Calculated properties

orthorhombic CdZn₂STe₂ (space group C222, No. 21) | HSE06 | calculated width of the largest electronic gap close to EF 0.633 eV | calculated energy gap between occupied and unoccupied states 0.633 eV
monoclinic LiH₃NI (space group P2₁, No. 4), neutral Va_H defect (site 3 of 3), 24-site supercell | TASK | calculated width of the largest electronic gap close to EF 4.289 eV | calculated energy gap between occupied and unoccupied states 2.466 eV